When HfCl4 adsorbed on a full inhibitor layer of methanesulfonic acid (bound by MeSO3H + OH* → CH3SO3* + H2O; 3.4 per nm²), less one molecule per cell, on amorphous SiO2 film surface with an areal OH density of 4.1/nm² (1.45 nm² surface unit cell) is calculated with HSE06-D3(BJ)//r2SCAN+rVV10 (remark: not checked against measurements; one patch of a glass that a learned potential made; the slab has a lower form), the energy of molecular adsorption, with negative values meaning bound is -1.26 eV.
We ran optB88-vdW//r2SCAN+rVV10 on MoCl5 adsorbed on a full inhibitor layer of butanethiol (bound by BuSH → C4H9S* + ½ H2; 5.7 per nm²) on bare Ru(0001) surface (1.57 nm² surface unit cell) (remark: not checked against measurements; the adsorbed precursor is ionized, so this holds only at about one per cell) and found that its energy of molecular adsorption, with negative values meaning bound is -1.54 eV.
We ran r2SCAN+rVV10 on H2O adsorbed on a full inhibitor layer of (dimethylamino)trimethylsilane (bound by SiMe3(NMe2) + H* → SiC3H9* + C2H7N; 3.9 per nm²) on amorphous Ta2O5 film surface with an areal OH density of 4.7/nm² (1.27 nm² surface unit cell) (remark: this method missed its lab check on layers' densities and losses; one patch of a glass that a learned potential made; the slab has a lower form) and found that its energy of molecular adsorption, with negative values meaning bound is -0.79 eV.
We ran ωB97M-V//r2SCAN+rVV10 on HfCl4 adsorbed on β-Si3N4(0001) functionalized with Si-H (6.0 nm⁻²) and NH (6.0 nm⁻²) (1.50 nm² surface unit cell) (remark: not checked against measurements) and found that its energy of molecular adsorption, with negative values meaning bound is -0.74 eV.
When (cyclopentadienyl)tris(dimethylamido)hafnium adsorbed on a full inhibitor layer of aniline (bound by aniline → C6H6N* + ½ H2; 2.0 per nm²), less one molecule per cell, on bare W(110) surface (1.48 nm² surface unit cell) is calculated with rev-vdW-DF2//r2SCAN+rVV10 (remark: not checked against measurements), the energy of molecular adsorption, with negative values meaning bound is -1.93 eV.
When MoO2Cl2 adsorbed on a full inhibitor layer of butanal (bound by butanal → C4H7O* + ½ H2; 5.6 per nm²), less one molecule per cell, on pristine TiN(100) (1.78 nm² surface unit cell) is calculated with r2SCAN+rVV10 (remark: not checked against measurements), the energy of molecular adsorption, with negative values meaning bound is -2.19 eV.
We ran r2SCAN+rVV10 on (cyclopentadienyl)tris(dimethylamido)hafnium adsorbed on a full inhibitor layer of benzenethiol (bound by PhSH → C6H5S* + ½ H2; 5.4 per nm²), less one molecule per cell, on bare Cu(111) (1.48 nm² cell) (remark: not checked against measurements) and found that its energy of molecular adsorption, with negative values meaning bound is -0.69 eV.
When MoO2Cl2 adsorbed on a full inhibitor layer of trimethoxy(phenyl)silane (bound by SiPh(OMe)3 → SiC9H13O3* + ½ H2; 1.3 per nm²) on bare Mo(110) surface (1.54 nm² surface unit cell) is calculated with r2SCAN+rVV10 (remark: not checked against measurements), the energy of molecular adsorption, with negative values meaning bound is -4.85 eV.
When MoOCl4 adsorbed on bare C54 TiSi2(001) surface (1.57 nm² surface unit cell) is calculated with r2SCAN+rVV10 (remark: not checked against measurements; a lower, reacted state exists; the slab has a lower form), the energy of molecular adsorption, with negative values meaning bound is -6.88 eV.
We ran ωB97M-V//r2SCAN+rVV10 on trimethoxy(phenyl)silane adsorbed on amorphous HfO2 with 6.7 OH per nm² (1.19 nm² cell) (remark: not checked against measurements; includes a surface proton's move; one patch of a glass that a learned potential made) and found that its energy of molecular adsorption, with negative values meaning bound is -1.68 eV.
When Mo(CO)6 adsorbed on amorphous TiO2 film surface with an areal OH density of 4.1/nm² (1.46 nm² surface unit cell) is calculated with HSE06-D3(BJ)//r2SCAN+rVV10 (remark: not checked against measurements; one patch of a glass that a learned potential made), the energy of molecular adsorption, with negative values meaning bound is -0.93 eV.
We ran HSE06-D3(BJ)//r2SCAN+rVV10 on MoCl5 adsorbed on a full inhibitor layer of hexanethiol (bound by HexSH + OH* → C6H13S* + H2O; 4.5 per nm²), less one molecule per cell, on amorphous Al2O3 film surface with an areal OH density of 7.2/nm² (1.11 nm² surface unit cell) (remark: not checked against measurements; includes a rearrangement of the surface; one patch of a glass that a learned potential made; the slab has a lower form) and found that its energy of molecular adsorption, with negative values meaning bound is -0.91 eV.
When H2O adsorbed on a full inhibitor layer of butanethiol (bound by BuSH + OH* → C4H9S* + H2O; 3.0 per nm²) on hydroxylated m-ZrO2(-111), bridging OH coverage 4.5 nm⁻² (1.33 nm² surface unit cell) is calculated with ωB97M-V//r2SCAN+rVV10 (remark: r2SCAN+rVV10 missed its lab check on layers' densities and losses), the energy of molecular adsorption, with negative values meaning bound is -0.92 eV.
When MoO2Cl2 adsorbed on bare Pt(111) (1.07 nm² cell) is calculated with rev-vdW-DF2//r2SCAN+rVV10 (remark: this method missed its lab check on desorption; its electronic state is in doubt; the adsorbed molecule has a nearly broken bond), the energy of molecular adsorption, with negative values meaning bound is -1.19 eV.
We ran HSE06-D3(BJ)//r2SCAN+rVV10 on tricarbonyl(trimethylenemethane)ruthenium adsorbed on a full inhibitor layer of butanethiol (bound by BuSH + OH* → C4H9S* + H2O; 5.6 per nm²) on native copper oxide modeled as Cu2O(100) with 5.6 bridging OH nm⁻² (1.43 nm² surface unit cell) (remark: not checked against measurements) and found that its energy of molecular adsorption, with negative values meaning bound is -0.37 eV.
We ran rev-vdW-DF2//r2SCAN+rVV10 on MoCl5 adsorbed on native-oxide model for ruthenium consisting of a disordered RuO2 layer on Ru(0001) with 3.8 OH per square nanometre (1.57 nm² surface unit cell) (remark: not checked against measurements; includes a change of the surface's moments; includes a rearrangement of the surface; its electronic state is in doubt; one patch of a glass that a learned potential made) and found that its energy of molecular adsorption, with negative values meaning bound is -2.16 eV.